Simulation summary

We ran HSE on In3MgO (#221) and found that its mean atomic volume is 22.5 Å^3/atom.

When Cu2GaBS4 (I-4) is calculated with r²SCAN, the lattice constant a is 5.138 Å, the length of lattice vector c is 9.850 Å, the crystal density is 4.290 g/cc and the nearest-neighbor distance averaged over all atoms is 2.076 Å.

We ran r²SCAN on NbPdPtRh (#119) (lattice parameters set to NbRhPtCu values) and found that its nearest-neighbor distance averaged over all atoms is 2.714 Å and its mean Pd-site bond distance (CN = 12) is 2.737 Å.

We ran r2SCAN+D4 on AlAs3Ga3P (#25) (+1% (001) biaxial strain) and found that its minimum optical phonon frequency ω_min at the Γ point (imaginary modes negative) is 78.14 cm-1, its relative permittivity εr (electronic contribution, averaged over directions) is 10.10 and its orientationally averaged refractive index in the long-wavelength limit is 3.178.

When Mn3Nb2Sn (#166) is calculated with HSE, the theoretical energy band gap is 0.00 eV.

We ran GGA-PBEsol on AgGaMn2Se4 (#121) (lattice parameters set to AgCd2GaSe4 values) and found that its highest spin moment of any atom is 4.367 Bohr magnetons.

We ran PET-OMAD-S (machine-learned potential) on Mg2ScSn (P4/mmm) (at 2 GPa) and found that its mean atomic volume is 20.4 Å^3/atom.

When AlCo3Ti2 (#123) is calculated with r²SCAN, the second-order elastic constant C13 is 112.0 GPa, the second-order elastic constant C33 is 297.9 GPa, the second-order elastic constant C44 is 104.9 GPa, the highest spin moment of any atom is 1.325 Bohr magnetons, the Poisson's ratio (Voigt–Reuss–Hill average) is 0.260 and the speed of sound (longitudinal, polycrystalline) is 6.776 km/s.

We ran GGA-PBEsol on Li2Rb2SeTe (#74) and found that its bulk modulus is 20 GPa.

We ran SevenNet-l3i5 (machine-learned potential) on CGaHf2 (#166) (under uniaxial strain of +0.75% in the [11-20] direction) (remark: without LO-TO splitting) and found that its highest-frequency Γ mode without LO–TO splitting is 497 cm-1.

When CaPb4S5 (#87) is calculated with GGA-PBEsol, the mean atomic volume is 25.1 Å^3/atom.

When CaSe7Y4 (#8) is calculated with r²SCAN, the orientationally averaged effective hole mass (harmonic average) is 0.555 m0, the G_VRH is 29.01 GPa, the Hill Young's modulus EH is 75.31 GPa, the Poisson's ratio (Voigt–Reuss–Hill average) is 0.298 and the speed of sound (longitudinal, polycrystalline) is 4.497 km/s.

Experimentally, InSe (R3m) has a smallest direct gap of 1.35 eV (rhombohedral). When 3R-InSe is calculated with HSE06+D3, the theoretical minimum vertical band gap is 1.222 eV.

When BrCl3PbSr (#25) is calculated with r²SCAN, the average distance from Br to its 4 nearest neighbors is 3.107 Å.

We ran r²SCAN on CaSr2Te3 (#164) and found that its Debye temperature from elastic constants is 225.8 K.

When Cs2LiTlCl6 (Fm-3m) (+0.5% biaxial strain in the (001) plane) is calculated with LDA, the theoretical minimum vertical band gap is 1.435 eV.

We ran HISS on B2BaCdO6Sr (#8) and found that its effective mass of electrons is 0.47 m0.

We ran RPA@PBEsol on Co3FeMn2Si6 (#12) (remark: doubtful: it includes the strain energy of another functional's geometry) and found that its formation energy from the elements is -0.30 eV/atom.

We ran SCAN+rVV10 on AgBO2 (#122) and found that its mean atomic volume is 9.1 Å^3/atom.

We ran r²SCAN on La4O9Sr3 (#146) and found that its theoretical minimum vertical band gap is 3.712 eV.

We ran r²SCAN on LiNbOsSi (#216) and found that its static dielectric constant is 39.3.

We ran GGA-PBEsol on AlV2Zn5 (#21) and found that its crystal density is 6.680 g/cc, its nearest-neighbor distance averaged over all atoms is 2.651 Å, its lattice constant a is 5.307 Å, its b lattice parameter is 8.045 Å, its length of lattice vector c is 5.307 Å and its average distance from Al to its 12 nearest neighbors is 2.719 Å.

When CuGe2La2Pd (#187) (under uniaxial strain of +0.8% in the [1-100] direction) is calculated with SevenNet-0 (machine-learned potential), the mean atomic volume is 22.7 Å^3/atom.

We ran DD-r2SCANH on Cl4Pb (#15) and found that its theoretical energy band gap is 4.31 eV.

We ran r2SCAN+D3(BJ) on Al2As4Ga3Sb (#160) and found that its theoretical minimum vertical band gap is 0.337 eV.

When Br2CuF2K2 (#12) is calculated with r2SCAN+rVV10, the highest spin moment of any atom is 0.691 Bohr magnetons.

We ran LDA on Ag2CuTe4V (#111) and found that its mean atomic volume is 26.9 Å^3/atom.

When HfO4Ti (#31) is calculated with HSE, the theoretical minimum vertical band gap is 3.084 eV.

We ran PET-OMat-S (machine-learned potential) on CoCu8 (#139) (remark: without LO-TO splitting) and found that its highest-frequency Γ mode without LO–TO splitting is 230 cm-1.

We ran TM on Ag2Al3 (#139) (lattice parameters set to Ru2Al3 values) and found that its theoretical energy band gap is 0.00 eV.

We ran HSE on CaF6Th (#225) and found that its theoretical energy band gap is 8.89 eV.

We ran PET-OMat-S (machine-learned potential) on AuHfMnTi (#99) and found that its G_VRH is 40.81 GPa, its Hill Young's modulus EH is 112.1 GPa, its second-order elastic constant C11 is 236.1 GPa, its second-order elastic constant C12 is 80.35 GPa, its second-order elastic constant C13 is 125.9 GPa and its second-order elastic constant C33 is 197.3 GPa.